Task: estimate the r²SCAN result for NaBa₂O₄B (space group C2/c, monoclinic).
Answer: E_form -2.69 eV atom⁻¹

Q: What does r2SCAN+U give for WCr₃O₈ (space group Cmmm, orthorhombic)?
A: The E_form is -2.25 eV atom⁻¹.

Q: What does r²SCAN give for AlCo₃Zr₂ (space group P3̄m1, trigonal)?
A: The E_form is -0.42 eV atom⁻¹.

Q: What does r2SCAN+U give for VCaO₃ (space group P1̄, triclinic)?
A: The E_form is -2.94 eV atom⁻¹.

Task: estimate the r²SCAN result for Ga₃Ca₄ (space group P4/mmm, tetragonal).
Answer: E_form -0.39 eV atom⁻¹

Q: What does r²SCAN give for Ti2TaAlC2 (space group P63/mmc)?
A: The E_form is -0.83 eV atom⁻¹.

Q: What does r²SCAN give for Fe₅Sr₂O₁₀ (space group P1, triclinic)?
A: The E_form is -2.00 eV atom⁻¹.

Task: estimate the r²SCAN result for FeBa₂SiO₆ (space group P2₁, monoclinic).
Answer: E_form -2.67 eV atom⁻¹

Task: estimate the r2SCAN+rVV10 result for GdO₂H₂Cl (space group P4mm, tetragonal).
Answer: E_form -2.09 eV atom⁻¹

Task: estimate the r²SCAN result for Re₄W₄V (space group I4/mmm, tetragonal).
Answer: E_form -0.05 eV atom⁻¹

Task: estimate the HSEsol result for Ruddlesden-Popper Sr2SnO4 (space group I4/mmm).
Answer: E_form -2.53 eV atom⁻¹

Task: estimate the r²SCAN result for KLaSiSe4 (space group P21).
Answer: E_form -1.51 eV atom⁻¹

Q: What does GGA-PBE give for MoCaN₂ (space group I4̄2d, tetragonal)?
A: The E_form is -0.54 eV atom⁻¹.

Q: What does r²SCAN give for SnYTlS₃ (space group P3m1, trigonal)?
A: The E_form is -1.27 eV atom⁻¹.

Task: estimate the HSE result for cubic perovskite barium lithium fluoride.
Answer: E_form -3.63 eV atom⁻¹

Q: What does r²SCAN give for ZnCu₂Th₂Ge (space group Pmn2₁, orthorhombic)?
A: The E_form is -0.42 eV atom⁻¹.

Q: What does r²SCAN give for TlPd₅As (space group P4/mmm, tetragonal)?
A: The E_form is -0.38 eV atom⁻¹.

Q: What does r2SCAN+rVV10 give for hR6-calcium disilicide?
A: The E_form is -0.44 eV atom⁻¹.
Experiment gives it a formation enthalpy of -151 kJ/mol (C12, 298 K).

Q: What does r²SCAN give for RbAlMo₂O₈ (rubidium aluminium molybdate) (space group P3̄m1, trigonal)?
A: The E_form is -2.44 eV atom⁻¹.

Q: What does r²SCAN give for PdNi (space group I4₁/amd, tetragonal)?
A: The E_form is 0.04 eV atom⁻¹.

Q: What does r2SCAN+rVV10 give for PdNa₂As₂ (space group P2₁/c, monoclinic)?
A: The E_form is -0.55 eV atom⁻¹.

Q: What does r²SCAN give for MnMgBaGe₂ (space group I4̄m2, tetragonal)?
A: The E_form is -0.49 eV atom⁻¹.

Q: What does r²SCAN give for Ba₂AgO₂Cl₂ (space group I4/mmm, tetragonal)?
A: The E_form is -2.24 eV atom⁻¹.

Q: What does r2SCAN+rVV10 give for K₃ON₃ (space group P4/mbm, tetragonal)?
A: The E_form is -0.62 eV atom⁻¹.

Task: estimate the r²SCAN result for Ni2RhTiO6 (space group R3).
Answer: E_form -1.72 eV atom⁻¹

Task: estimate the r²SCAN result for Cu₃K₄O₄ (space group Immm, orthorhombic).
Answer: E_form -0.86 eV atom⁻¹

Task: estimate the r²SCAN result for Zn₈Fe₄Y (space group I4/mmm, tetragonal).
Answer: E_form -0.09 eV atom⁻¹

Q: What does r2SCAN+rVV10 give for MnSbS2Cl (space group Pnma)?
A: The E_form is -0.91 eV atom⁻¹.

Q: What does r²SCAN give for Cd₂AuRh (space group Fm3̄m, cubic)?
A: The E_form is -0.16 eV atom⁻¹.

Task: estimate the r²SCAN result for AlAuCs₂As₂ (space group P4₂/m, tetragonal).
Answer: E_form -0.67 eV atom⁻¹

Task: estimate the r2SCAN+rVV10 result for Fe₄TiCaP₄ (space group Amm2, orthorhombic).
Answer: E_form -0.64 eV atom⁻¹

Task: estimate the r²SCAN result for Ru₂MnNb (space group Fm3̄m, cubic).
Answer: E_form -0.31 eV atom⁻¹